With r2SCAN with HSE06 band edges, we obtain for Ge at the As position (Ge_As) in aluminum arsenide (in the growth that favours it most, with chemical potentials relative to the elements of 0 eV for Ge and -1.25 eV for As) (remark: not checked against measurements) an energy of formation for net charge +1 with the electron chemical potential at the VBM of 0.90 eV, an energy of formation for net charge -1 with the electron chemical potential at the VBM of 1.62 eV and an E_form (EF at midgap) of 0.57 eV.

Calculations on the SiH* → H* + Si* step on silicon-terminated CoSi2(111) with harmonic transition-state theory on rev-vdW-DF2 (remark: this method missed its lab check on barriers) yield a 200 °C forward rate constant, log10(k/s⁻¹) of 4.4, a 300 °C forward rate constant, log10(k/s⁻¹) of 6.0, a 400 °C forward rate constant, log10(k/s⁻¹) of 7.1 and a log10(k_rev/s⁻¹) at 300 °C, per site at unit coverages of 5.9.

Calculations on crystalline Si3Ge (P-4m2) with 3.8×10²⁰ cm⁻³ of Ga impurities at 1.04% Si-site occupancy (ordered alloy, periodic array of neutral dopants, site beside 2 Si and 2 Ge, at the undoped r2SCAN lattice, site symmetry mm2, no spin-orbit coupling) with TASK on r2SCAN geometries (remark: the same calculation in HSE06 missed its lab check; another form is close in energy, and other methods may prefer it) yield an optical m* (undoped host, RBA, same hole density p) of 0.295 m_e and an unscreened intraband plasma energy ħω_p of the dopant-free host with the Fermi level rigidly shifted to the same hole density of 1.33 eV.

Calculations on gaseous CoCp(CO)(PH3)⁺ (doublet, cation of: carbonyl(cyclopentadienyl)(phosphine)cobalt) with ωB97X-D3(BJ) yield a sum of Hirshfeld spin populations on C and O of the carbonyl ligand of 0.01 and a Hirshfeld spin population summed over the atoms of the phosphine ligand of 0.01.

With r2SCAN on r2SCAN+rVV10 geometries, we obtain for the reaction Si-N + H2O → Si-OH + H-N of one molecule with one Si-N bond in amorphous Si28B24N54C8H10 cell representing SiBCN with 8 at.% H (lowest found in a search over such bonds) (remark: the same calculation in r2SCAN+rVV10 missed its lab check on reaction energies; the glass is a bond-switching model; this glass's gap and easiest reactions may be those of defects) an energy of reaction from the separated gas molecule and glass, negative when energetically favored of -3.02 eV.

Calculations on the reaction O-H* + Si(nPr)(OMe)3 → O-Si(nPr)(OMe)2* + MeOH (Si(nPr)(OMe)3 = trimethoxy(propyl)silane) on amorphous Ta2O5 with 4.7×10¹⁴ OH/cm² (1.27 nm² cell, gas at 10 Pa) with transition-state theory on rev-vdW-DF2//r2SCAN+rVV10 (remark: this method missed its lab check on sticking probabilities; one patch of a glass that a learned potential made; the saddle may be that of another motion; the slab has a lower form) yield an Arrhenius activation energy of the surface reaction starting from the adsorbed state at 250 °C of 0.94 eV, a log k (base 10, k in s⁻¹) for the surface reaction from the adsorbed state at 250 °C of 4.0 and a log10 of the fraction of impinging molecules that react at 250 °C of -5.9.

Calculations on Au2Y (I4/mmm, #139) with DFT-r2SCAN (remark: not checked against measurements) yield a ballistic-limit conductance per cross-sectional area, current crossing the (001) plane of 0.491 ×10¹⁵ S/m², a ballistic-limit conductance per cross-sectional area, current crossing the (100) plane of 0.437 ×10¹⁵ S/m², a ballistic-limit conductance per cross-sectional area, current crossing the (110) plane of 0.450 ×10¹⁵ S/m², a ballistic-limit conductance per cross-sectional area, current crossing the (101) plane of 0.457 ×10¹⁵ S/m², a ballistic-limit conductance per cross-sectional area, current crossing the (111) plane of 0.458 ×10¹⁵ S/m² and a mean ballistic G/A, averaged over all planes of 0.471 ×10¹⁵ S/m².

Calculations on the aqueous-phase reaction of HF with SiH2(OH)–OSiH3 (hydrogen silsesquioxane cluster model) that breaks the Si–O bond (3 further explicit waters, etchant at 1 mol/L, associative path) with r2SCAN-D4/SMD//B3LYP-D4 (remark: this method missed its lab check; in ωB97M-V/SMD it lies below a neighboring minimum, so is no barrier from that side) yield a Gibbs energy ΔG of transition state 2 (transfer of hydrogen) relative to the infinitely separated reactants at 25 °C of 27.6 kJ/mol and a ΔG(TS3, Si–O cleavage) vs. separated reactants at 25 °C of 32.3 kJ/mol.

Calculations on C diffusion toward the bulk at the Ir(111) surface (1.7 C atoms/nm², from its most stable site on the surface to that up to 2.15 Å deep) with BEEF-vdW on rescaled rev-vdW-DF2 geometries yield a ZPE-uncorrected overall barrier of 1.66 eV.

Calculations on a Ga atom (with a share of the trapped electrons; neighbours O at 1.85, 1.97 and 2.01 Å; nearest metal Ga at 2.58 Å; 1.45 Å from the defect) at an O vacancy (charge 0; the missing O was bonded to 3 Ga; nearest metals Ga at 1.4 Å, Ga at 1.5 Å, Ga at 2.1 Å, Ga at 3.2 Å and Ga at 3.3 Å) in a-GaZnO (Ga:Zn = 5:1) with r2SCAN ΔSCF (remark: not checked against measurements; a learned potential made the glass) yield a gallium 2p core-level binding energy minus its mean value in the film without defects of -0.21 eV.

With r2SCAN+rVV10, we obtain for adsorbed SiH4 on a bare α-Al2O3 (1-102) surface (coverage 0.82 per nm², intact) a q_ads (Bader, net) of 0.03 e and a VL shift upon adsorption of 0.19 eV.

With r2SCAN on HSE06 geometries, we obtain for interstitial Pt in diamond cubic Si (Fd-3m) (charge +1, spin 1/2, about C2h symmetry, nucleus: Pt with 6 Si at 2.38 to 2.43 Å, part of the defect, 2.38 Å from the atom with the most spin) (remark: probably depends on the cell's size) an integrated spin magnetization in the atom's Voronoi volume of 0.052 electrons.

Calculations on cation-substituted wurtzite AlN with 25 Mg and 25 Zr atoms per 100 cation sites and the dopants filling neighboring c-plane layers one at a time (stress-free, Al24Mg12Zr12N48 cell, single domain) with DFT (LDA) (remark: the same calculation in r2SCAN+rVV10 missed its lab check) yield a d33 of 14.5 pm/V, a d31 of -6.2 pm/V, a d15 of -8.4 pm/V and a clamped-film piezoelectric coefficient d33,f along c of 7.68 pm/V.

With r2SCAN+rVV10//rev-vdW-DF2, we obtain for a (11-21) slab of niobium disilicide (P6_422, #181) (outer planes as cut: NbSi/Si/Si/NbSi at depths of 0.0/0.1/1.5/1.6 Å) (remark: not checked against measurements) a γ_surf of 2.8 J/m^2.

With rev-vdW-DF2, we obtain for the elementary step CH2NH* + * → CHNH* + H* on θ-CuAl2(001) with Al termination (remark: this method missed its lab check) an intrinsic activation energy of the surface step, from the adsorbed reactant of 1.42 eV and an apparent activation energy relative to the gas-phase reactant of -1.12 eV.

Calculations on an isolated 1.1 nm thick (100) slab of cobalt monosilicide (P2_13, #198) (20 atomic layers, both faces Co/Si-terminated and cut 0.87 Å above the next Co/Si layer) with RPBE on rescaled r2SCAN geometries (remark: functionals differ widely on its moments) yield a N(EF) of 0.602 states/(eV atom).

Calculations on triethylaluminium adsorbed on a full inhibitor layer of (dimethylamino)trimethylsilane (bound by SiMe3(NMe2) → SiC5H14N* + ½ H2; 2.0 per nm²) on bare Mo(110) (1.54 nm² cell) with rev-vdW-DF2//r2SCAN+rVV10 (remark: not checked against measurements; the inhibitors move aside, over an unknown barrier) yield a molecular E_ads, negative for exothermic adsorption of -1.13 eV.

With PBE0-D3(BJ)//ωB97X-D3(BJ), we obtain for the gas-phase dissociation ZnH(tBu) → Zn(tBu) + H (remark: not checked against measurements) a dissociation energy at 0 K of 3.02 eV.

Calculations on the reactant complex of the gas-phase protolysis Ir(MeCp)(chd) + HCl → Ir(chd)Cl + MeCpH (singlet; MeCpH: 1-methylcyclopentadiene, chd: 1,3-cyclohexadiene) with r2SCAN-D4//ωB97X-D3(BJ) (remark: not checked against measurements) yield an enthalpy relative to the separated reactants at 298 K of -29.1 kJ/mol.

Calculations on O atom transfer from adsorbed MoOCl to the Si-terminated (112) surface of tetragonal MoSi2, leaving MoCl* with rev-vdW-DF2 (remark: this method puts whole depositions too far uphill) yield a ΔE of reaction with adsorbates at infinite separation of -0.06 eV.

With optB88-vdW//r2SCAN+rVV10, we obtain for the reaction [C7H5O2]* + Ru(EtCp)2 → EtCp* + [C7H5O2]Ru(EtCp) (Ru(EtCp)2 = bis(ethylcyclopentadienyl)ruthenium) at a full inhibitor layer of benzoic acid (bound by PhCOOH + NH2* → C7H5O2* + NH3; 4.3 per nm²) on a-Si3N4 slab terminated by NH2 (4.3 nm⁻²) and NH (4.3 nm⁻²) (1.16 nm² cell) (remark: not checked against measurements; from a constrained structure, not a true saddle; its edge-sharing tetrahedra may be unusually reactive; one patch of a glass that a learned potential made; the slab has a lower form) an ETS relative to the separated reactants of 10.05 eV and an activation barrier relative to the adsorbed state of 10.98 eV.

Calculations on Mo(NMe2)4 adsorbed on Si0.5Ge0.5(100)-(2×1), with one H on each dimer atom (coverage 0.82 per nm², intact) with RPBE-D3//r2SCAN+rVV10 (remark: not checked against measurements; the gap nearly closes, so it's sensitive to the cell and method; one random arrangement of the alloy) yield an adsorption energy, defined as E(adsorbate/surface) − E(surface) − E(free adsorbate) of -0.70 eV.

With ωB97X-D3(BJ), we obtain for gaseous BCl(OiPr)⁻ (singlet, in loosely held pieces, anion of: chloro(isopropoxo)boron) a d(B–Cl) of 6.101 Å and a d(B–O) of 1.264 Å.

With transition-state theory on HSE06-D3(BJ)//r2SCAN+rVV10, we obtain for WCl5 adsorbed on amorphous HfO2 with 6.7×10¹⁴ OH/cm² (1.19 nm² cell) (remark: not checked against measurements; includes a rearrangement of the surface; one patch of a glass that a learned potential made) an Arrhenius E_des for intact molecular desorption at 250 °C of 3.13 eV, a log10 k_des (k_des in s⁻¹) for desorption of the intact molecule at 150 °C of -19.2, a log10 k_des (k_des in s⁻¹) for desorption of the intact molecule at 250 °C of -12.1, a log10 k_des (k_des in s⁻¹) for desorption of the intact molecule at 350 °C of -7.2 and a log10 k_des (k_des in s⁻¹) for desorption of the intact molecule at 450 °C of -3.7.

With ωB97M-V//ωB97X-D3(BJ), we obtain for the gas-phase reaction WF6 + Si(NH2)4 → W(NHSi(NH2)3)F5 + HF (second reactant: a molecular model of an amino group; surface modeled: silicon nitride) (remark: not checked against measurements; another of the model's groups binds in the highest saddle, which may lie too low) a singlet TS enthalpy relative to isolated reactants (T = 298 K) of 60.6 kJ/mol.

With rev-vdW-DF2, we obtain for Hf5Si4 (P4_12_12, #92) (remark: not checked against measurements) a Gibbs free energy of formation at 200 °C (harmonic approximation) of -0.773 eV per atom, a Gibbs free energy of formation at 300 °C (harmonic approximation) of -0.769 eV per atom and a Gibbs free energy of formation at 400 °C (harmonic approximation) of -0.766 eV per atom.

Calculations on Zn-Zr co-doped h-BN-like AlN (8.33% Zn, 8.33% Zr of cation sites), constrained to be planar (stress-free, one quasi-random Al40Zn4Zr4N48 cell) with r2SCAN+rVV10 yield a Bader charge of Al (average) of 2.52 e, a Bader charge of Zn (average) of 1.15 e, a Bader charge of Zr (average) of 2.32 e and a Bader charge of N (average) of -2.39 e.

With HSE06 on r2SCAN geometries, we obtain for an O atom (bonded to 3 In; 3.09 Å from the defect) at interstitial H (charge +1; as a hydroxyl; nearest metals In at 2.5 Å, In at 2.6 Å, In at 2.9 Å, In at 3.1 Å and In at 3.3 Å) in amorphous In2O3 (remark: such values missed their lab check; a learned potential made the glass; the structure isn't a minimum in HSE06) a ¹⁷O QCC (C_Q) of -2.22 MHz.

With DFT-PBEsol, we obtain for randomly distributed C_Si substitutional defects in nickel monosilicide (Pnma, #62) (3.1 per 100 lattice sites, or 6% of the Si sites) a N(EF) of 0.28 states/(eV atom).

With PBE0-D3(BJ)//ωB97X-D3(BJ), we obtain for the gas-phase abstraction pathway from RuF5 + SiH3 to RuF4 + SiH3F (remark: the same calculation in ωB97M-V missed its lab check on transition metals' reaction enthalpies) a molar reaction enthalpy ΔrH at T = 298 K of -358.9 kJ/mol.

Calculations on Ag at the Ga position (Ag_Ga) in gallium nitride (net spin 2 μB at charge 0 and 1 μB at charge -1) with DD-r2SCAN (remark: such values missed their lab check) yield an E(q = 0, Req of q = -1) − E(q = 0, Req of q = 0) of 0.40 eV, a Huang–Rhys factor S for relaxation in charge state 0 from the geometry of charge state -1 of 9.1, an effective phonon energy at charge 0, 0/-1 configuration coordinate of 34 meV, an E(q = -1, Req of q = 0) − E(q = -1, Req of q = -1) of 0.42 eV, a Huang–Rhys factor S for relaxation in charge state -1 from the geometry of charge state 0 of 9.3 and an effective phonon energy at charge -1, 0/-1 configuration coordinate of 36 meV.

Calculations on IrAl (CsCl prototype), Σ3 (112)[1-10] symmetric tilt grain boundary, Cl on Al site (substituting on the most open Al site, one solute atom per 0.88 nm²) with DFT-r2SCAN (remark: not checked against measurements) yield an E_seg vs. substitutional solute in bulk IrAl (E_seg < 0: segregation favored) of -0.64 eV.